Computed values

| formula | space group | case | functional | remark | result |
|---|---|---|---|---|---|
| ordered Hf0.5Zr0.5O2 | Pc, No. 7 | titanium dopant on a hafnium site neighboring a gallium dopant on a hafnium site, polar orthorhombic, layer-by-layer Hf/Zr ordering on (001), defect charge -1 | r2SCAN | such values missed their lab check | initial-state O 1s binding-energy shift from the perfect crystal (one atom 3.9 Å from the defect's centre, the higher in value of 2 sorts there) -0.08 eV; initial-state O 1s binding-energy shift from the perfect crystal (one atom 4.2 Å from the defect's centre) -0.59 eV; initial-state O 1s binding-energy shift from the perfect crystal (one atom 6.4 Å from the defect's centre) -0.23 eV |
| beta-gallium(III) oxide | C2/m, No. 12 | indium dopant on a gallium site neighboring a calcium dopant on a gallium site, Ga site (6 × O, 1.94–2.07 Å), q = -1 | r2SCAN | such values missed their lab check | initial-state O 1s binding-energy shift from the perfect crystal (mean over 2 atoms 1.5 Å from the defect's centre) -0.91 eV; initial-state O 1s binding-energy shift from the perfect crystal (one atom 2.5 Å from the defect's centre, the lower in value of 2 sorts there) -1.09 eV; initial-state O 1s binding-energy shift from the perfect crystal (one atom 2.5 Å from the defect's centre, the higher in value of 2 sorts there) -0.44 eV; initial-state O 1s binding-energy shift from the perfect crystal (one atom 2.7 Å from the defect's centre, the lower in value of 2 sorts there) -0.84 eV; initial-state O 1s binding-energy shift from the perfect crystal (one atom 2.7 Å from the defect's centre, the higher in value of 2 sorts there) -0.43 eV; initial-state O 1s binding-energy shift from the perfect crystal (one atom 3.4 Å from the defect's centre, the lower in value of 2 sorts there) -1.20 eV |